Computed values

Ge2 Sb1 Te5 Ti1 (P3m1, #156), -3% uniaxial deformation along [112̄0] by rev-vdW-DF2 -> mean transverse strain 1.017 %
Ni₂Cu₃Al₂ intermetallic (R3m, #160), -1% equibiaxial strain in (0001) by DFT-PBEsol -> lattice constant a 2.601 Å, lattice constant c 42.06 Å, density 7.316 g/cm³, mean distance to the nearest neighbour 2.465 Å, shortest distance from Al to its first shell of neighbours 2.429 Å, longest distance from Al to its first shell of neighbours 2.601 Å
YScIn₂N₄ (yttrium scandium indium nitride) (Pmm2, #25), +1.6% uniaxial deformation along [100], cell otherwise fixed by DFT-HSE06 -> computed band gap 2.21 eV
MnFe₃ intermetallic (P2/m, #10) by MEAM (force field) (remark: without LO-TO splitting) -> top optical phonon 272 cm⁻¹
I1 Nb1 P1 (P6̄m2, #187), P = 1.5 GPa by rev-vdW-DF2 -> volume 22.2 Å³ per atom
ZnSnN₂ (zinc tin nitride) (P6̄m2, #187) by optB88-vdW (remark: doubtful: it includes the strain energy of another functional's geometry) -> energy of formation 0.71 eV per atom
rock-salt TiN (Fm-3m), -1.5% uniaxial strain along [001] by DFT-r2SCAN -> lowest optical phonon at the zone centre (negative if imaginary) 511.6 cm⁻¹
antiperovskite Ti₃AlN, +1.5% uniaxial deformation along [110] by RPBE -> energy relative to the unstrained cell 0.710 meV/atom, uniaxial stress, positive in tension 1.284 GPa